Cs2ReI6 (Fm-3m, #225) was studied in r2SCAN+rVV10, where its net magnetization equals 0.00 μB per atom.